Calculated properties

compound & space group & system & experiment & theory & result \\
\hline
C$_2$SiN$_4$ & I-42d & - & - & PET-MAD-S 1.6 (machine-learned potential) & V/N 6.9 A^3/atom \\
ordered ZnS$_{0.4}$Te$_{0.6}$ & R3m & uniaxial strain ∥ [1-100]: -2.25% & - & PBEsol & V/N 24.1 A^3/atom \\
bismuth ferrite & P4mm & biaxial ε$_∥$ = +1.6%, (001) plane & - & rev-vdW-DF2 & lattice strain Δd/d$_0$ of the (001) planes -2.181 % \\
Ru3Ir2Co & C2/m & - & - & PBE & net spin moment 0.10 μB/atom \\
VTaGe4 & Pmc21 & - & - & LDA & V/N 15.6 A^3/atom \\
ordered Ge$_{0.25}$Si$_{0.75}$O$_2$ & P2/m & - & - & GW (G₀W₀@PBE) & calculated minimum vertical band gap 6.554 eV \\
ordered W$_{0.25}$Mo$_{0.75}$S$_2$ & Cm & uniaxial strain ∥ [001]: +1.5% & - & PBE+D3(BJ) & longest center-to-vertex distance in the S coordination polyhedron 2.420 Å; average transverse strain -0.321 % \\
TiPt$_3$S$_6$Se$_2$ & P3m1 & biaxial ε$_∥$ = +2.4%, (0001) plane & - & PBE+D3(BJ) & V/N 18.8 A^3/atom \\
SrTiNi$_2$Zn & Amm2 & - & - & r²SCAN & unit-cell edge length a 3.237 Å; unit cell dimension b 3.771 Å; length of lattice vector c 15.05 Å; ρ 5.753 g/cm^3; average nearest-neighbor distance 2.486 Å; minimum first-shell distance around Sr 3.011 Å \\
gallium phosphide & - & - & band gap = 2.25 eV (p-type) & LDA & calculated VBM–CBM gap 1.45 eV \\
NbSbBr & P-6m2 & +1% biaxial strain in (0001), no Poisson relaxation & - & rev-vdW-DF2 & DOS near E$_F$ (about ±0.2 eV) 0.689 states/eV per atom; elastic strain energy 1.683 meV/atom; mean in-plane normal stress in the tension-positive convention 1.471 GPa \\
w-boron nitride & - & -3% biaxial strain in (10-10), no Poisson relaxation & unstrained BN (hexagonal (α-BN), P63/mmc): band gap = 6.0 eV (approximate) & HSE06@PBE & calculated VBM–CBM gap 6.41 eV \\